DFT results

formula  space group  theory  density [g/cm³]  mean distance to the nearest neighbour [Å]  lattice constant a [Å]  lattice constant b [Å]  lattice constant c [Å]  mean distance from the Ta site to its 6 nearest neighbours [Å]
orthorhombic Ta₂RuIrO₈  Cmmm  PBE  9.400  2.015  6.579  6.671  6.305  2.020